Simulation summary

The (110) surface plane of ZnAu2SiTe4 in I-4, No. 82 was studied in DFT-r2SCAN, where its surface energy equals 0.29 J/m². Within DFT-r2SCAN, ScNiP in Pnma, No. 62 is found to have a net magnetic moment of 0.00 μB per atom. Ta2Nb8O7 in P4/mmm, No. 123 was studied in Meep, on r2SCAN, where its contrast of the mask's dense lines equals 93.8 % and its mask's difference in best focus between two pitches equals 8.4 nm. orthorhombic yttrium fluoride in Pnma, No. 62 was studied in DFT-r2SCAN, where its shear modulus equals 56 GPa and its Young's modulus equals 145 GPa. Within r2SCAN+rVV10, the (0001) surface plane of SiSF8 in R3, No. 146 is found to have a surface energy of 0.18 J/m². Within r2SCAN+rVV10, ThOTe (thorium oxytelluride) in P4/nmm, No. 129 is found to have a bulk modulus of 86 GPa. Within r2SCAN+rVV10, the (150) surface plane of Ba3Bi2O in Cmcm, No. 63 is found to have a work function of 2.98 eV. Within r2SCAN+rVV10, the (310) surface plane of In3AsS3 in Cm, No. 8 is found to have a surface energy of 0.60 J/m². NaIrO2 in R-3m, No. 166 was studied in DFT-r2SCAN, where its shear modulus equals 73 GPa and its Young's modulus equals 186 GPa. ordered Sc3Ru4In0.8Ga0.2 in P1, No. 1 was studied in DFT-r2SCAN, where its net magnetic moment equals 0.00 μB per atom. TlPbCuSiO4 in P-1, No. 2 was studied in r2SCAN+U, where its density equals 7.16 g/cm³ and its energy above competing phases equals 31 meV/atom. Within r2SCAN+rVV10, KSn3OsF3 in Pm-3m is found to have a calculated band gap of 2.18 eV. Within an independent-particle absorption spectrum (r2SCAN+rVV10, shifted to HSE06's gap), Na3Cu3SeS2 in Cmcm is found to have a calculated height of the onset of absorption above the band gap of 0.28 eV and a birefringence at 589 nm of 2.920. Within DFT-r2SCAN, Y5Si2B8 in P4/mbm is found to have a formation energy of -0.75 eV per atom. The (101) surface of MgAuGa in P4/nmm was studied in DFT-r2SCAN (remark: perhaps lowered by a distortion), where its surface energy equals 0.72 J/m². Pt5HgZn4 in P4/m was studied in DFT-r2SCAN, where its net magnetic moment equals 0.00 μB per atom. Within r2SCAN+rVV10, the (0001) surface plane of Bi2SeS2 in R3m, No. 160 is found to have a surface energy of 0.15 J/m². CrH3 (chromium trihydride) in R-3c, No. 167 (wavelength: 193) was studied in DFT-HSE06, where its refractive index at 193 nm on HSE06's bands equals 1.99 and its birefringence at 193 nm on HSE06's bands equals 0.110. Within DFT-r2SCAN, NaBeB4 in Cmcm, No. 63 is found to have a ratio of the second-greatest to the greatest of the three principal plasma energies of 0.94, a share of sunlight that a flat surface absorbs of 45 %, a transmittance of daylight through a film 10 nm thick of 55 %, a plasmonic quality −ε1/ε2 at 633 nm of 0.72, a reflectance at 633 nm of 57 % and a contrast of the reflectance between polarisations at 633 nm of 49 points. Within optB86b-vdW, SO2 (sulfur dioxide) in Aea2, No. 41 is found to have a density of 2.02 g/cm³ and an energy above competing phases of -86 meV/atom. In experiments on SO2 (phase not stated), the density is 1.928 g/cm³ (82 K). Ba3SnO in Imma, No. 74 was studied in DFT-r2SCAN, where its net magnetic moment equals 0.00 μB per atom. GdYH2O2 in P-4m2, No. 115 (temperature: 300) was studied in DFT-HSE06 (remark: without scattering by spins), where its lattice thermal conductivity in its best direction at 300 K by the Boltzmann equation in HSE06 equals 22.94 W/(m K), its mean lattice thermal conductivity with one isotope of each element at 300 K by the Boltzmann equation in HSE06 equals 22.20 W/(m K), its lattice thermal conductivity along a at 300 K by the Boltzmann equation in HSE06 equals 22.94 W/(m K), its lattice thermal conductivity along b at 300 K by the Boltzmann equation in HSE06 equals 22.94 W/(m K) and its lattice thermal conductivity along c at 300 K by the Boltzmann equation in HSE06 equals 20.03 W/(m K). Within Boltzmann equation in r2SCAN, zinc-blende gallium antimonide in F-43m, No. 216 (temperature: 300) is found to have a mean lattice thermal conductivity in r2SCAN at 300 K of 37.7 W/(m K), a lattice thermal conductivity in its worst direction at 300 K by the Boltzmann equation in r2SCAN of 37.71 W/(m K), a ratio of the best direction's lattice thermal conductivity to the worst's at 300 K by the Boltzmann equation in r2SCAN of 1.00, a mean width of the phonons, as a share of their frequency, at 300 K by the Boltzmann equation in r2SCAN of 0.50 % and a share of the lattice thermal conductivity that is tunnelling between modes at 300 K by the Boltzmann equation in r2SCAN of 0.00 %. Measurements on it find a thermal conductivity of 0.33 W/(cm K), or 33 W/(m K) (cubic, 300 K). CaCu2O2 in I41/amd, No. 141 was studied in DFT-r2SCAN, where its volume equals 13.1 Å³ per atom. Within DFT-r2SCAN, ZrTaCN in P4/nmm, No. 129 is found to have a net magnetic moment of 0.00 μB per atom. ordered Hf0.5Ti0.5B in Pmc21, No. 26 (spin-orbit: if heavy) was studied in Ziman's formula (on r2SCAN's electron-phonon coupling, with PBEsol's spin-orbit correction), where its rise of the phonon-limited resistivity with temperature at 300 K in r2SCAN, with any correction for spin-orbit coupling equals 0.433 % per K. ScTiBe10 in P6/mmm, No. 191 was studied in phonons alone in r2SCAN, at 300 K, where its mean free path of electrons at 300 K in r2SCAN equals 8.4 nm. Be3AlTi4N7 in P3m1 was studied in DFT-r2SCAN, where its logarithmic mean energy of the phonons that couple in r2SCAN equals 33.2 meV, its London penetration depth without defects in r2SCAN equals 63 nm, its coherence length without defects in r2SCAN equals 58 nm, its spread of the superconducting gap over the Fermi surface in r2SCAN equals 33 % and its product of λ and the phonons' mean square energy in r2SCAN equals 1068 meV². LiCoPd2Be14 in P3m1, No. 156 was studied in DFT-r2SCAN, where its bulk modulus equals 141 GPa. Li16BeCl18 in C222, No. 21 was studied in DFT-r2SCAN, where its calculated band gap equals 6.51 eV. Within DD-r2SCANH, TiO2 (titanium dioxide) in Pbcn, No. 60 is found to have a calculated band gap of 3.98 eV. In the lab, TiO2 (phase not stated) shows a band gap of 3.0 eV (298 K). Within strained cells' levels (r2SCAN, without spin-orbit coupling), Cu3TaTe3Se in R3m, No. 160 (temperature: 600, bands: hse06, carriers: electrons, doping: 19) is found to have an electrons' deformation potential of 0.7 eV.